First-principles data

PBEsol on HSE06 geometries predicts that Ca(Ga)–B(Ga) in α-GaN (charge 0, spin 1/2, about Cs symmetry, nucleus: Ga with 4 N at 1.88 to 1.96 Å, 1.96 Å from the atom with the most spin, mean of 2 alike) has a ⁶⁹Ga quadrupolar coupling constant C_Q of 16.6 MHz and a net spin within the atom's Voronoi cell of -0.001 electrons.